rev-vdW-DF2 gives the reaction Mo(CH2CHCH2)Cp(CO)2* → Mo(cyclo[CCHCHCHCH])(CH2CHCH2)(CO)2* + H* on Mo(111) (remark: this method puts whole depositions too far uphill) a reaction energy with each species adsorbed separately of -1.07 eV.
r2SCAN with semicore states predicts that an O atom (bonded to 1 In and 2 Ga at 1.88 to 2.05 Å) in amorphous multicomponent oxide with In, Ga and Zn cations in a mole ratio of 2:3:1 (quenched structure 2, no defects) (remark: such values missed their lab check; a learned potential made the glass) has a ¹⁷O quadrupolar coupling constant C_Q of 6.58 MHz.
PBE0-D3(BJ) predicts that gaseous TeMe(iPr) has a dipole moment of the molecule, μ of 1.54 D, a HOMO energy, E$_{HOMO}$ of -5.63 eV, a calculated energy difference between the LUMO and the HOMO of 5.11 eV, a ZPVE of 341.6 kJ mol⁻¹, a S° at T = 298 K of 377 J/(mol K) and a harmonic IR peak position of the most intense band of 3031 1/cm.
scalar-relativistic CCSD(T) gives a free pair of neutral scandium and lutetium atoms (lowest state found, E(AB) − E(A) − E(B)) (remark: not checked against measurements) a two-body interaction energy at 1.6 Å separation of 11.10 eV, a two-body interaction energy at 1.8 Å separation of 4.523 eV, a two-body interaction energy at 2 Å separation of 1.787 eV and a two-body interaction energy at 2.2 Å separation of 0.706 eV.
scalar-relativistic r2SCAN gives a free pair of neutral tin and bismuth atoms (lowest state found, E(AB) − E(A) − E(B)) (remark: not checked against measurements) a two-body interaction energy at 0.9 Å separation of 577.7 eV, a two-body interaction energy at 1 Å separation of 366.9 eV and a two-body interaction energy at 1.1 Å separation of 234.3 eV.
r2SCAN+rVV10 predicts that CO adsorbed on fluorinated wurtzite ZnO(10-10), with 11.9 F per nm² (coverage 0.75 per nm², intact) (remark: the surface is metastable, as it has a lower form; a bond of the surface opens) has a total Bader charge summed over the adsorbate atoms, net of nuclear charge of 0.13 e and a VL shift upon adsorption of -0.31 eV.
PBEsol predicts that La2Sn5 (Cmmm) (r2SCAN structure, axes a < c < b) has a resistivity–mean free path product for transport along a, constant-λ approximation of 21.1 ×10⁻¹⁶ Ω m², a (ρ₀λ)_b, constant mean free path of 40.6 ×10⁻¹⁶ Ω m², a c-axis ρ₀λ figure of merit in the constant-mean-free-path approximation of 23.0 ×10⁻¹⁶ Ω m² and a ρ×λ figure of merit (constant mean free path, from the isotropic average of the conductivity tensor) of 26.0 ×10⁻¹⁶ Ω m².
DD-PBE0 on HSE06 geometries gives a Ni substitutional on Hf in baddeleyite-type HfO$_{2}$ (charge -2, spin 1, about C1 symmetry, nucleus: Ni with 4 O at 1.97 to 2.20 Å, part of the defect and with the most spin) (remark: not checked against measurements) an eQV_zz/h for ⁶¹Ni of 7.41 MHz.
rev-vdW-DF2//r2SCAN+rVV10 gives the reaction N-H* + hexyne → N-(hexyne·H)* (hexyne = 3-hexyne) on AlN(0001) with three NH$_{2}$ and one NH$_{3}$ per four surface Al atoms (1.00 nm² periodic slab model) (remark: not checked against measurements; the polar slab has an unscreened field) an annealed-surface reaction energy, separated reactants to adsorbed products of -0.32 eV.
r2SCAN + Landauer transport predicts that the asymmetric 48.9° grain boundary (1 -4 0)/(-10 -2 7) (Σ51) in CsCl-type ScAl (remark: this method missed its lab check on pure metals' clean boundaries; a lower structure may exist; may depend on the cell's size) has a specific resistance of 4.16 fΩ m², a mean electron reflection probability for incidence from the (1 -4 0) grain of 61.1 %, a mean electron reflection probability for incidence from the (-10 -2 7) grain of 61.6 % and a Landauer–Büttiker conductance per unit area of 0.1476 ×10¹⁵ S/m².
rev-vdW-DF2 predicts that NO on Ni(111) (periodic surface cell of 0.85 square nanometres) has a work function at a coverage of 9.4 per nm² of 6.40 eV, a Δq$_{Bader}$ per adsorbate (mean, negative for electron gain) at 9.4 nm⁻² of -0.47 e, a work function at a coverage of 11.8 per nm² of 6.45 eV, a Δq$_{Bader}$ per adsorbate (mean, negative for electron gain) at 11.8 nm⁻² of -0.45 e, a work function at a coverage of 13.0 per nm² of 6.46 eV and a Δq$_{Bader}$ per adsorbate (mean, negative for electron gain) at 13.0 nm⁻² of -0.44 e.
r2SCAN-D4/SMD//B3LYP-D4 gives aqueous-phase Si–C scission by HF in the Si(OH)$_{3}$-C(SiH$_{3}$)$_{3}$ cluster model of SiC or SiCO (1 M etchant, 3 more waters treated explicitly, associative channel) (remark: this method missed its lab check) a G(reactant complex) − G(separated reactants) at 25 °C of 11.6 kJ mol⁻¹, a ΔG‡(TS1) vs. separated reactants (Si–F formation, 25 °C) of 66.4 kJ mol⁻¹, a ΔG of the first intermediate (adduct) vs. separated reactants at 25 °C of 35.0 kJ mol⁻¹, a Gibbs free energy change at 25 °C from the separated reactants to the second intermediate, with the bond broken and a new group bonded to the central atom of 75.8 kJ mol⁻¹, a TS3 Gibbs energy vs. free reactants (3 H transfers, 25 °C) of 84.6 kJ mol⁻¹ and a Gibbs energy ΔG of the post-reactive complex relative to the reactants at infinite separation (25 °C) of -79.0 kJ mol⁻¹.
B2GP-PLYP-D3(BJ)//ωB97X-D3(BJ) predicts that FeF(CO)$_{3}$⁻ formation through loss of neutral CO in DEA to gaseous FeF(CO)$_{4}$ (remark: not checked against measurements; the double hybrid and the other functionals disagree) has a 0 K thermochemical threshold energy of -0.55 eV.
r2SCAN-D4//ωB97X-D3(BJ) predicts that the gas-phase dissociative ionization e⁻ + Hf(NMe2)(OH)3 → Hf(NMe2)(OH)2 + OH⁺ + 2 e⁻ (remark: not checked against measurements) has a 0 K thermochemical threshold energy of 18.46 eV.
PBEsol predicts that HfO$_{2}$ in the tetragonal P42/nmc phase with 6.25% anion-site N substitution and compensating vacancies on 3.12% of the O sites (Hf$_{32}$O$_{58}$N$_{4}$ cell at its equilibrium lattice parameters) (remark: not checked against measurements; the tetragonal cell is distorted, and is tetragonal only on average) has an orientationally averaged ε$_{∞}$ of 5.33.
r2SCAN gives a Ga atom (bonded to 4 O at 1.78 to 1.94 Å) in a-InGaZnO$_{4}$ (quenched structure 1, no defects) (remark: such values missed their lab check; a learned potential made the glass) a ⁷¹Ga quadrupolar coupling constant C_Q of 24.6 MHz and a quadrupole asymmetry parameter η of 0.71.
optB88-vdW//rev-vdW-DF2 gives WI$_{2}$ (Cmce) (remark: not checked against measurements) a ΔE$_{f}$ (from solid W and I₂ gas) of -0.5 eV/atom.
rev-vdW-DF2 gives the band of the antisymmetric P-H stretch of PH2 bonded to Si (one mode per cell) at the reacting site after the step PH3(g) → PH2* + H* (at an adatom and the nearest rest atom (bare Si and bare Si)) on clean Si(111)-2×2 with adatoms (slab model with a cell area of 1.5 nm²) (remark: the product may have lower forms) a mean bond length ⟨r⟩ of the stretching bonds of 1.437 Å.
TASK gives hydrogen interstitial near the heterointerface of an amorphous Al$_{2}$O$_{3}$ film on amorphous In$_{3}$GaZn$_{2}$O$_{8}$ (site in a-Al$_{2}$O$_{3}$ at 0.2 Å from interface no. 2, bound to 1 O in the +1 state and to 1 Ga in the -1 state) (remark: one site in one model; shallow levels aren't counted; its depth differs with its charge) a stable charge state across the a-In$_{3}$GaZn$_{2}$O$_{8}$ band gap of 1 e.
transition-state theory on HSE06-D3(BJ)//r2SCAN+rVV10 predicts that the reaction [C11H19O2]* + Ru(EtCp)2 → EtCp* + [C11H19O2]Ru(EtCp) (Ru(EtCp)2 = bis(ethylcyclopentadienyl)ruthenium) at a full inhibitor layer of 2,2,6,6-tetramethyl-3,5-heptanedione (enol) (bound by Hthd + NH2* → C11H19O2* + NH3; 1.7 per nm²) on amorphous Si$_{3}$N$_{4}$ surface with 4.3 NH$_{2}$ nm⁻² and 4.3 NH nm⁻² (10 Pa gas pressure, 1.16 nm² cell) (remark: not checked against measurements; from a constrained structure, not a true saddle; its edge-sharing tetrahedra may be unusually reactive; one patch of a glass that a learned potential made; the final products' energy is unknown; the slab has a lower form; with estimated vibrations) has a log10(net TOF / s⁻¹) at 150 °C, without competing reactions of -122.4, a log10(net TOF / s⁻¹) at 250 °C, without competing reactions of -99.3 and a log10(net TOF / s⁻¹) at 350 °C, without competing reactions of -83.6.
LAK on r2SCAN geometries gives an O atom (neighbours Ga at 1.82 Å (which has 5 O), Ga at 1.85 Å (4 O), Zn at 2.14 Å (4 O); 1.62 Å from the defect) at an O vacancy holding one H (charge 0; as H on metal; the missing O was bonded to 2 Ga and 2 Zn; nearest metals Zn at 1.8 Å, Ga at 1.9 Å, Zn at 2.2 Å, Ga at 2.3 Å and Ga at 3.2 Å) in amorphous Ga-Zn oxide (Ga:Zn = 5:1) (remark: a learned potential made the glass; this form is never the stable one in HSE06) a l = 0 component of the spin population in the atom's PAW augmentation sphere of 0.005 electrons and a p-orbital spin population in the atom's PAW sphere of 0.108 electrons.
HSE06 on r2SCAN+rVV10 geometries gives Y-doped m-ZrO$_{2}$ (P21/c), 6.25 cat% Y, with 1.56% compensating O vacancies (in-plane lattice fixed to the polar phase's (001) plane at +1% biaxial strain, most stable orientation of this phase, one Zr$_{30}$Y$_{2}$O$_{63}$ special quasirandom structure) (remark: not checked against measurements) a highest occupied level relative to that of the polar Pca2_1 film, aligned at the anions of -0.07 eV and a conduction band edge relative to that of the polar Pca21 film, with levels aligned at the anions of 0.28 eV.
r2SCAN gives an In atom (with a share of the trapped electrons; neighbours O at 2.08, 2.11 and 2.26 Å; nearest metal Ga at 2.65 Å; 3.22 Å from the defect) at interstitial H (charge -1; as a hydroxyl; nearest metals Ga at 2.5 Å, Ga at 2.5 Å, Ga at 2.5 Å, In at 2.5 Å and Ga at 3.1 Å) in amorphous indium gallium oxide with an atomic In:Ga ratio of 1:1 (remark: a learned potential made the glass; metals trap two of the electrons, and in HSE06 such forms are almost never as stable as charge +1; includes a lasting rearrangement of the glass) an increase in s-electron count within the atomic sphere relative to the same atom without the defect of 0.19.
rev-vdW-DF2 predicts that N$_{2}$ on Ru(0001) with 5.9 preadsorbed NH per nm² (periodic surface cell of 1.02 square nanometres) has a shortest N-Ru distance (adsorbate N, surface Ru) of 1.95 Å and an adsorbate N–N bond length of 1.13 Å.